{"formula": "Cr at the Ir(111)/TiN(111) coincidence interface with Ti-terminated TiN", "case": "one solute atom per 1.02 nm², matched at 16:13 surface cells, rotated by 13.9°, TiN strained by 0.8% and 0.8%", "xc": "RPBE", "remark": "not checked against measurements; an idealized interface, with no sites tried inside the TiN", "solute binding energy at the most stable site relative to a substitutional site in bulk Ir, negative if bound [eV]": 0.14}
{"formula": "polar orthorhombic Hf0.5Zr0.5O2 (space group Pca2_1) with 3.12% of the cations replaced by Ca and 6.25% by Ta", "case": "stress-free, one quasi-random Zr15Hf14Ta2CaO64 cell, uniform polarization reversal with oxygen crossing the cation planes, through Pbcm", "xc": "DFT-PBEsol", "remark": "not checked against measurements", "energy barrier to polarisation reversal, ΔE_b [meV per formula unit]": 146.8, "relative energy of the reversed state (initial state = 0, dopants not redistributed) [meV per formula unit]": -0.6, "c-axis spontaneous polarization, half the polarization change on switching [μC/cm²]": 66.9}
{"formula": "PtAl2", "sg": "Fm-3m", "case": "fluorite-type structure, under a constant hydrostatic pressure of 4 GPa, in shear on (001) along [110], other stresses relaxed, stress and strain counted from the hydrostatic state", "xc": "DFT-r2SCAN", "remark": "past the first instability in r2SCAN", "change in volume when sheared to 31.5% strain [%]": -3.5, "change in volume when sheared to 35% strain [%]": -4.8}
{"formula": "HfC", "sg": "Fm-3m", "case": "Ge replacing Hf, rich limits set by the pure elements or spontaneous vacancies, ignoring other compounds", "xc": "DFT-r2SCAN", "remark": "not checked against measurements", "solution energy of Ge under Hf-rich conditions, relative to bulk Ge [eV]": 6.08, "solution energy of Ge under C-rich conditions, relative to bulk Ge [eV]": 4.63}
{"formula": "fluorine substituting for oxygen in amorphous gallium zinc oxide with Ga:Zn = 2:1", "case": "at an O site originally bonded to Ga at 1.83 Å, Ga at 1.84 Å, Zn at 2.02 Å", "xc": "HISS", "remark": "a learned potential made the glass; not checked against measurements; one site in one model", "Fermi level, counted upwards from the conduction band minimum, at which the ion takes two electrons and parts into a neutral O vacancy and a distant ion (charge +1) [eV]": -0.06}
{"formula": "AlN", "case": "Mg–Zn complex (Mg(Al)–Zn(Al)), in its lowest form at each charge", "xc": "DFT-HSE06", "remark": "not checked against measurements", "(0/-1) charge transition level above the VBM at -1.5% hydrostatic volume change [eV]": 0.593, "(0/-1) charge transition level above the VBM at +1.5% hydrostatic volume change [eV]": 0.605, "(0/-1) charge transition level above the VBM at -2% biaxial strain in the (001) plane [eV]": 0.824, "(0/-1) charge transition level above the VBM at +2% biaxial strain in the (001) plane [eV]": 0.393, "ε(0/-1) − E_VBM for the lowest-energy orientation under [100] uniaxial stress at -1% strain [eV]": 0.664, "ε(0/-1) − E_VBM for the lowest-energy orientation under [100] uniaxial stress at +1% strain [eV]": 0.588}
{"formula": "O3≡Si• dangling bond near the SiO2/Si0.75Ge0.25(110) interface, with the Si0.75Ge0.25 pseudomorphically strained to Si", "case": "4.3 Å into the amorphous SiO2 from interface 2, total charge 0, reaction: Si-H + HF → Si-F + H2", "xc": "r2SCAN+rVV10 + transition-state theory with a kT/h prefactor", "remark": "one path at one site in one model; the products have a lower arrangement; not checked against measurements", "log10 of the reverse-reaction rate per second with zero-point vibrational energy correction, 125 °C": -18.2, "log10 of the reverse-reaction rate per second with zero-point vibrational energy correction, 400 °C": -5.3}
{"formula": "NiSi", "sg": "Pnma", "case": "Bi on Si's site", "xc": "DFT-r2SCAN", "remark": "not checked against measurements", "solution energy of Bi relative to bulk Bi and bulk Si [eV]": 2.99}
{"formula": "β-Ga2O3", "sg": "C2/m", "case": "Zr–H complex (Zr(Ga)–H(i)), charge 0, at a 6-fold site of Ga, Cs symmetry", "xc": "PBEsol at r2SCAN's lattice", "average distance between the defect H and its 2 neighbouring Ga atoms in a supercell of 80 lattice sites sampled at a single k-point [Å]": 1.847}
{"formula": "GaN", "case": "Ge–N complex (Ge(Ga)–N(i)), net spin 1 μB at charge +1 and 0 μB at charge 0", "xc": "DD-r2SCAN", "remark": "from an extrapolated curve; such barriers missed their lab check, and real ones can be far lower", "classical barrier for hole capture at charge state 0 (configuration-coordinate diagram) [eV]": 0.41}
{"formula": "reactant complex of the gas-phase protolysis Ir(cod)Cp + HI → Ir(cod)I + CpH", "case": "singlet; cod: 1,5-cyclooctadiene", "xc": "ωB97X-D3(BJ)", "molar entropy at 298 K and 1 bar referenced to the isolated reactants [J/(mol K)]": -145.3, "total Hirshfeld charge of the reactant 1 fragment [e]": 0.05}
{"formula": "gas-phase dissociative electron attachment e⁻ + MnCp(CO)(OH2) → Mn(CO)(OH2) + Cp⁻", "xc": "B2GP-PLYP-D3(BJ)//ωB97X-D3(BJ)", "remark": "not checked against measurements; a ground state's spin is unsure; spin-contaminated", "thermodynamic threshold energy at 0 K [eV]": 1.72}
{"formula": "hydroxylated alpha-Al2O3 (0001) carrying 15.3 × 10¹⁴ bridging OH/cm²", "case": "band of the Al-O stretch of OH bonded to two Al and Hf (one mode per cell) at the reacting site before the step O-H* + O-Hf(OH)3* → (O)2Hf(OH)2* + H2O (earlier: HfCl4 binds at O-H and loses Cl as HCl, then H2O replaces the grafted group's Cl with OH, releasing HCl (three times)), 1.4 nm² cell", "xc": "rev-vdW-DF2", "average length of the stretching bonds [Å]": 1.857}
{"formula": "tetragonal W2N of β-Mo2N type, bare (001) surface", "case": "ordered monolayer of the amine C6H7N (R-NH2 → RNH2*, R = phenyl), 3.64 molecules per nm², 2 per cell", "xc": "rev-vdW-DF2", "remark": "not checked against measurements; the uncoated surface has a lower, rebuilt form; a ring has leant over, and binds through its carbons", "reaction energy per molecule relative to the uncoated surface and gas-phase molecules (negative = favorable) [eV]": -2.03, "area-normalised energy of reaction between the uncoated substrate and the vapour (negative when exothermic) [eV/nm²]": -7.4}
{"formula": "amorphous In-Ga-Zn oxide (In:Ga:Zn = 1:1:4)", "case": "Zn atom (bonded to 3 O; to 4 O without the defect; 1.71 Å from the defect) at an O vacancy with one H 3.0 Å away (charge -1; as H on metal; the missing O was bonded to 1 In and 2 Zn; the metals nearest to the vacant site are In at 1.5 Å, Zn at 1.7 Å, Zn at 2.6 Å, Ga at 3.1 Å and Zn at 3.1 Å)", "xc": "LAK on r2SCAN geometries", "remark": "such values missed their lab check; a learned potential made the glass; metals trap two of the electrons, and in HSE06 such forms are almost never as stable as charge +1", "zinc-67 quadrupolar coupling C_Q [MHz]": 14.3}
{"formula": "intermediate in the aqueous cleavage of the Mo-N bond of MoO2(OH)-NHMoO2OH (a cluster model of the oxidised surface of a nitride of Mo) by HF with H3O⁺", "case": "3 further explicit waters, etchant at 1 mol/L, its parts already together, a path on which the metal first binds the new group; at this point: with the bond whole and a new group other than water on the metal", "xc": "B3LYP-D4/C-PCM", "Mo–N distance to the leaving group [Å]": 2.163, "Mo-F bond length (entering group) [Å]": 1.908, "angle between the newly bound group and the leaving group at the reaction center [deg]": 154}